Calculated properties

According to HSE06 hybrid DFT, an O vacancy with added N near the interface of amorphous SiO2 on amorphous InGaZnO4 (0.8 Å into the amorphous InGaZnO4 from interface 1) (remark: one site in one model; a lower structure may be missing; includes a wider rearrangement of the stack; an unsure charge correction; not checked against measurements) has an energy change on passivation, atoms exchanged with N2 molecules, Fermi level at midgap of amorphous InGaZnO4 (negative if exothermic) of -1.24 eV and an energy of reaction for passivation from NH3 with 3/2 H2 given off, Fermi energy at midgap of amorphous InGaZnO4 (negative = exothermic) of -0.12 eV.